Crystal & Symmetry & Theory & Result \\
\hline
LiLaSe2 (lithium lanthanum selenide) & R-3m & r2SCAN+rVV10 & La quadrupolar coupling magnitude 14.1 MHz; highest ν$_{NQR}$(La) 3.02 MHz; principal EFG component V$_{zz}$ at the Se site -0.82 ×10²¹ V/m²; (V$_{xx}$ − V$_{yy}$)/V$_{zz}$ at the Se site 0.00 \\
CsCuCdO2 & P2/c & DFT-r2SCAN & Cu quadrupolar coupling magnitude 53.1 MHz; highest ν$_{NQR}$(Cu) 26.8 MHz; principal EFG component V$_{zz}$ at the Cd site -9.62 ×10²¹ V/m²; (V$_{xx}$ − V$_{yy}$)/V$_{zz}$ at the Cd site 0.01; principal EFG component V$_{zz}$ at the O site -2.00 ×10²¹ V/m²; (V$_{xx}$ − V$_{yy}$)/V$_{zz}$ at the O site 0.86 \\
gallium aluminum nitride GaAlN$_{2}$ & #156 & DFT-r2SCAN & Al quadrupolar coupling magnitude 1.02 MHz; highest ν$_{NQR}$(Al) 0.306 MHz \\
KSi$_{2}$O$_{3}$N & #182 & DFT-r2SCAN & N quadrupolar coupling magnitude 1.71 MHz; highest ν$_{NQR}$(N) 1.28 MHz \\
CaZnFe(AsO4)2(O2) & P-1 & r2SCAN+U & As quadrupolar coupling magnitude 73.5 MHz; highest ν$_{NQR}$(As) 40.8 MHz \\
C$_{14}$H$_{18}$O$_{12}$S$_{2}$Zn & #2 & r2SCAN+rVV10 & S quadrupolar coupling magnitude 34.5 MHz; highest ν$_{NQR}$(S) 17.4 MHz \\
magnesium manganese cobalt carbide MgMnCo$_{2}$C & #123 & DFT-r2SCAN & Mn quadrupolar coupling magnitude 107 MHz; highest ν$_{NQR}$(Mn) 32.2 MHz; principal EFG component V$_{zz}$ at the Co site -3.61 ×10²¹ V/m²; (V$_{xx}$ − V$_{yy}$)/V$_{zz}$ at the Co site 0.16; Co quadrupolar coupling magnitude 36.7 MHz; highest ν$_{NQR}$(Co) 7.83 MHz \\
intermetallic CaMg$_{2}$Rh & #62 & DFT-r2SCAN & Mg quadrupolar coupling magnitude 9.72 MHz; highest ν$_{NQR}$(Mg) 2.67 MHz; principal EFG component V$_{zz}$ at the Rh site 3.79 ×10²¹ V/m²; (V$_{xx}$ − V$_{yy}$)/V$_{zz}$ at the Rh site 0.44 \\
NaNd2RuO6 & P21/c & DFT-r2SCAN & Ru quadrupolar coupling magnitude 22.6 MHz; highest ν$_{NQR}$(Ru) 6.72 MHz \\
hafnium zirconium silicide HfZr$_{2}$Si$_{2}$ & #127 & DFT-r2SCAN & Zr quadrupolar coupling magnitude 2.10 MHz; highest ν$_{NQR}$(Zr) 0.595 MHz; principal EFG component V$_{zz}$ at the Si site 2.02 ×10²¹ V/m²; (V$_{xx}$ − V$_{yy}$)/V$_{zz}$ at the Si site 0.16 \\
Cs3GdV2O8 & P-3m1 & DFT-r2SCAN & V quadrupolar coupling magnitude 0.735 MHz; highest ν$_{NQR}$(V) 0.158 MHz \\
BaH$_{2}$SiP$_{4}$O$_{14}$ & #2 & DFT-r2SCAN & H quadrupolar coupling magnitude 0.162 MHz; highest ν$_{NQR}$(H) 0.126 MHz; principal EFG component V$_{zz}$ at the Si site -0.45 ×10²¹ V/m²; (V$_{xx}$ − V$_{yy}$)/V$_{zz}$ at the Si site 0.71 \\